Simulation summary

Calculations on a nanosheet of Ca2PbBr6 with r2SCAN yield a CBM depth below vacuum of 3.27 eV.